crystal	symmetry	theory	result
ordered Zr0.5Ti0.5Mn2	C2/m	r2SCAN	average Bader charge of Zr 1.17 e; average Bader charge of Ti 1.13 e; average Bader charge of Mn -0.58 e
CoWV6	Pm-3	r2SCAN	first-neighbor distance r(V–V) 2.31 Å; shortest V–Co distance 2.64 Å; shortest V–W distance 2.66 Å
KVO9S2	P2_12_12_1	r2SCAN	electron effective mass me* along the a direction 0.94 m_e
Ga8Pt2Rh	C2/m	r2SCAN	total DOS at the Fermi energy calculated with SOC 0.31 per eV per atom
Sn5Se7	C2/m	r²SCAN+rVV10	B/G 1.93; speed of longitudinal sound waves 3.18 km/s; transverse sound velocity 1.76 km/s; average sound velocity 1.96 km/s; Debye temperature TD 195 K; minimum phonon thermal conductivity 0.42 W m⁻¹ K⁻¹
In3Pt12Mg	P4/mmm	r2SCAN	CIELAB lightness 86; a* coordinate in CIELAB color space -4; b* 5; C* (CIELAB color) 6
In3CoLa8	P6_3mc	r2SCAN	number of electrons in occupied 5s states per In atom 1.2; centroid of the occupied In 5s PDOS (EF = 0) -5.38 eV; number of electrons in occupied 5p states per In atom 2.2; centroid of the occupied In 5p PDOS (EF = 0) -1.36 eV
Cs2RbNpF8	I-4m2	r2SCAN	atomic volume 21.1 Å^3/atom